Within PBE+D3(BJ), a nanosheet of Sb2Se2Te (parallel bilayer, Se-on-Te stacking) (remark: doubtful) is found to have an ionization energy of 4.44 eV.